Computed values

Compound; Space group; Case; Functional; Remark; Highest zone-center phonon frequency [cm-1]
Cu2Ga2Se3Te; C2; +2.4% shear strain between [100] and [010]; PBEsol; without LO-TO splitting; 239
In; Cmcm; -; PBEsol; without LO-TO splitting; 114
NaAlS2; R3m, No. 160; -; PBEsol; without LO-TO splitting; 443
τ-MnAl; P4/mmm, No. 123; +1% [100] uniaxial strain, lateral dimensions fixed; r²SCAN; without LO-TO splitting; 321
CsYRuH6; F-43m, No. 216; -; N12; without LO-TO splitting; 1722
IrRh; R-3m; -; PBEsol; without LO-TO splitting; 228
Cs2TiF4Cl2; C2/m; +1.6% biaxial strain in the (001) plane; PBEsol; without LO-TO splitting; 585
MoRu3Ge2; P4/mmm; -; HSE12s; without LO-TO splitting; 281
Y2Ag2Ga; Cmmm, No. 65; -; PBEsol; without LO-TO splitting; 183
In2Al2NP3; P3m1, No. 156; -; PET-MAD-S 1.6 (machine-learned potential); without LO-TO splitting; 540
Mg2Cd3Te5; I-4m2; +2.4% uniaxial strain along [100]; r²SCAN; without LO-TO splitting; 271
Al4SiC4; P63mc, No. 186; biaxially strained by -0.75% in the (0001) plane; HSE06; without LO-TO splitting; 926
MgZn5O6; P3m1, No. 156; -; r²SCAN; without LO-TO splitting; 620
BaCdIn3; I-4m2, No. 119; [100] axis strained uniaxially by -2%; PBEsol; without LO-TO splitting; 164
RbNaTe; P4/nmm; -; PBEsol; without LO-TO splitting; 177
YGe3; Cmcm, No. 63; biaxially strained by +2.4% in the (010) plane; MACE-MPA-0 (machine-learned potential); without LO-TO splitting; 189